* Ti3W(PO4)6 (space group No. 146): r²SCAN+U+rVV10 density ρ 3.31 g/cc, E_hull (compound itself excluded from the hull) 7 meV per atom
* TaMnCu6 (space group No. 225): r²SCAN density ρ 9.80 g/cc, E_hull (compound itself excluded from the hull) 245 meV per atom, cohesive energy of the solid 4.11 eV per atom, D(EF) 0.63 per eV per atom
* TlBi4V5W4O32 (space group P1): r²SCAN+rVV10 density ρ 7.24 g/cc, E_hull (compound itself excluded from the hull) 38 meV per atom, cohesive energy of the solid 5.67 eV per atom
* Nb2MoO3 (space group No. 123): PBEsol density ρ 7.64 g/cc, E_hull (compound itself excluded from the hull) 156 meV per atom, D(EF) 0.55 per eV per atom